formula	symmetry	functional	result
orthorhombic MgCuIn2	No. 63	r2SCAN	electric field gradient Vzz at Mg -1.19 ×10²¹ V/m²; electric field gradient asymmetry η at the magnesium nucleus 0.94; abs(CQ) for Mg 5.75 MHz; highest zero-field quadrupole resonance frequency of the Mg nuclei 1.54 MHz; electric field gradient Vzz at Cu -0.49 ×10²¹ V/m²; electric field gradient asymmetry η at the copper nucleus 0.74
Cs4RbAt5	Immm	r2SCAN+rVV10	electric field gradient Vzz at Rb -0.85 ×10²¹ V/m²; electric field gradient asymmetry η at the rubidium nucleus 0.92; abs(CQ) for Rb 2.75 MHz; highest zero-field quadrupole resonance frequency of the Rb nuclei 1.56 MHz
triclinic SrZnSn(PO4)2	No. 2	r2SCAN	electric field gradient Vzz at Sr 8.02 ×10²¹ V/m²; electric field gradient asymmetry η at the strontium nucleus 0.80; abs(CQ) for Sr 59.2 MHz; highest zero-field quadrupole resonance frequency of the Sr nuclei 9.33 MHz; electric field gradient Vzz at Zn 6.43 ×10²¹ V/m²; electric field gradient asymmetry η at the zinc nucleus 0.47
triclinic C18H24N2O4Pd	No. 2	r2SCAN+rVV10	electric field gradient Vzz at N -3.84 ×10²¹ V/m²; electric field gradient asymmetry η at the nitrogen nucleus 0.36; abs(CQ) for N 1.90 MHz; highest zero-field quadrupole resonance frequency of the N nuclei 1.59 MHz
Ta2SiH	I4/mcm	r2SCAN	electric field gradient Vzz at H 0.09 ×10²¹ V/m²; electric field gradient asymmetry η at the hydrogen nucleus 0.00; abs(CQ) for H 0.0065 MHz; highest zero-field quadrupole resonance frequency of the H nuclei 0.0048 MHz
Bi2PdO4	P4/ncc	r2SCAN	electric field gradient Vzz at Bi -56.0 ×10²¹ V/m²; electric field gradient asymmetry η at the bismuth nucleus 0.56; abs(CQ) for Bi 571 MHz; highest zero-field quadrupole resonance frequency of the Bi nuclei 92.7 MHz; electric field gradient Vzz at O -6.27 ×10²¹ V/m²; electric field gradient asymmetry η at the oxygen nucleus 0.32
hexagonal Ca2NI	No. 194	r2SCAN	electric field gradient Vzz at Ca 2.14 ×10²¹ V/m²; electric field gradient asymmetry η at the calcium nucleus 0.00; abs(CQ) for Ca 2.11 MHz; highest zero-field quadrupole resonance frequency of the Ca nuclei 0.453 MHz; electric field gradient Vzz at N 0.81 ×10²¹ V/m²; electric field gradient asymmetry η at the nitrogen nucleus 0.00
hexagonal BaPdCu	No. 187	r2SCAN	electric field gradient Vzz at Ba -9.47 ×10²¹ V/m²; electric field gradient asymmetry η at the barium nucleus 0.00; abs(CQ) for Ba 54.1 MHz; highest zero-field quadrupole resonance frequency of the Ba nuclei 27.0 MHz; electric field gradient Vzz at Pd 7.70 ×10²¹ V/m²; electric field gradient asymmetry η at the palladium nucleus 0.00
monoclinic BaCrThN4	No. 11	r2SCAN	electric field gradient Vzz at Ba 6.69 ×10²¹ V/m²; electric field gradient asymmetry η at the barium nucleus 0.36; abs(CQ) for Ba 38.2 MHz; highest zero-field quadrupole resonance frequency of the Ba nuclei 19.5 MHz; electric field gradient Vzz at Cr -4.29 ×10²¹ V/m²; electric field gradient asymmetry η at the chromium nucleus 0.01
trigonal Zr6CN2	No. 162	r2SCAN	electric field gradient Vzz at Zr -2.60 ×10²¹ V/m²; electric field gradient asymmetry η at the zirconium nucleus 0.10; abs(CQ) for Zr 11.1 MHz; highest zero-field quadrupole resonance frequency of the Zr nuclei 3.31 MHz; electric field gradient Vzz at C 0.04 ×10²¹ V/m²; electric field gradient Vzz at N -0.14 ×10²¹ V/m²
monoclinic Ba2In3PaTe6	No. 12	r2SCAN+rVV10	electric field gradient Vzz at Ba 2.85 ×10²¹ V/m²; electric field gradient asymmetry η at the barium nucleus 0.52; abs(CQ) for Ba 16.3 MHz; highest zero-field quadrupole resonance frequency of the Ba nuclei 8.50 MHz
rhombohedral CaPb3I8	No. 166	r2SCAN+rVV10	electric field gradient Vzz at Ca 0.40 ×10²¹ V/m²; electric field gradient asymmetry η at the calcium nucleus 0.00; abs(CQ) for Ca 0.390 MHz; highest zero-field quadrupole resonance frequency of the Ca nuclei 0.084 MHz
hexagonal BaPtAu3	No. 194	r2SCAN	electric field gradient Vzz at Ba -6.88 ×10²¹ V/m²; electric field gradient asymmetry η at the barium nucleus 0.00; abs(CQ) for Ba 39.2 MHz; highest zero-field quadrupole resonance frequency of the Ba nuclei 19.6 MHz
tetragonal Ba2LaTeO6	No. 87	r2SCAN	electric field gradient Vzz at Ba -10.3 ×10²¹ V/m²; electric field gradient asymmetry η at the barium nucleus 0.00; abs(CQ) for Ba 58.6 MHz; highest zero-field quadrupole resonance frequency of the Ba nuclei 29.3 MHz; electric field gradient Vzz at La 0.36 ×10²¹ V/m²; electric field gradient asymmetry η at the lanthanum nucleus 0.00
tetragonal Hf2RhZn	No. 123	r2SCAN	electric field gradient Vzz at Zn 1.76 ×10²¹ V/m²; electric field gradient asymmetry η at the zinc nucleus 0.00; abs(CQ) for Zn 5.18 MHz; highest zero-field quadrupole resonance frequency of the Zn nuclei 1.55 MHz
monoclinic C8H10Cl2MnN4O2	No. 15	r2SCAN+rVV10	electric field gradient Vzz at Mn -0.74 ×10²¹ V/m²; electric field gradient asymmetry η at the manganese nucleus 0.93; abs(CQ) for Mn 5.89 MHz; highest zero-field quadrupole resonance frequency of the Mn nuclei 1.58 MHz; electric field gradient Vzz at O -14.8 ×10²¹ V/m²; electric field gradient asymmetry η at the oxygen nucleus 0.79
Rb2KHg2Cl7	I4/mmm	r2SCAN+rVV10	electric field gradient Vzz at Rb -1.89 ×10²¹ V/m²; electric field gradient asymmetry η at the rubidium nucleus 0.00; abs(CQ) for Rb 6.10 MHz; highest zero-field quadrupole resonance frequency of the Rb nuclei 3.05 MHz; electric field gradient Vzz at K 0.29 ×10²¹ V/m²; electric field gradient asymmetry η at the potassium nucleus 0.00
K2Sc2SnS6	C2/m	r2SCAN+rVV10	electric field gradient Vzz at K -2.34 ×10²¹ V/m²; electric field gradient asymmetry η at the potassium nucleus 0.01; abs(CQ) for K 3.42 MHz; highest zero-field quadrupole resonance frequency of the K nuclei 1.71 MHz; electric field gradient Vzz at Sc 0.42 ×10²¹ V/m²; electric field gradient asymmetry η at the scandium nucleus 0.08
rhombohedral HfZr2Fe9	No. 166	r2SCAN	electric field gradient Vzz at Hf 17.0 ×10²¹ V/m²; electric field gradient asymmetry η at the hafnium nucleus 0.00; abs(CQ) for Hf 1385 MHz; highest zero-field quadrupole resonance frequency of the Hf nuclei 297 MHz; electric field gradient Vzz at Zr 1.37 ×10²¹ V/m²; electric field gradient asymmetry η at the zirconium nucleus 0.00
triclinic NiMo6Se8	No. 1	r2SCAN	electric field gradient Vzz at Ni -5.66 ×10²¹ V/m²; electric field gradient asymmetry η at the nickel nucleus 0.20; abs(CQ) for Ni 22.2 MHz; highest zero-field quadrupole resonance frequency of the Ni nuclei 11.2 MHz
orthorhombic Sr6Ag2Ga	No. 69	r2SCAN	electric field gradient Vzz at Ag -1.10 ×10²¹ V/m²; electric field gradient asymmetry η at the silver nucleus 0.76; electric field gradient Vzz at Ga -0.68 ×10²¹ V/m²; electric field gradient asymmetry η at the gallium nucleus 0.57; abs(CQ) for Ga 2.83 MHz; highest zero-field quadrupole resonance frequency of the Ga nuclei 1.49 MHz
InAlSb2	P-4m2	r2SCAN+rVV10	electric field gradient Vzz at In -1.79 ×10²¹ V/m²; electric field gradient asymmetry η at the indium nucleus 0.00; abs(CQ) for In 33.4 MHz; highest zero-field quadrupole resonance frequency of the In nuclei 5.57 MHz; electric field gradient Vzz at Al 0.42 ×10²¹ V/m²; electric field gradient asymmetry η at the aluminum nucleus 0.00
CoNi4Zn3	P4/mmm	r2SCAN	electric field gradient Vzz at Co 3.65 ×10²¹ V/m²; electric field gradient asymmetry η at the cobalt nucleus 0.00; abs(CQ) for Co 37.0 MHz; highest zero-field quadrupole resonance frequency of the Co nuclei 7.93 MHz
orthorhombic YAl	No. 63	r2SCAN	electric field gradient Vzz at Y 1.66 ×10²¹ V/m²; electric field gradient asymmetry η at the yttrium nucleus 0.89; electric field gradient Vzz at Al 0.43 ×10²¹ V/m²; electric field gradient asymmetry η at the aluminum nucleus 0.03; abs(CQ) for Al 1.54 MHz; highest zero-field quadrupole resonance frequency of the Al nuclei 0.461 MHz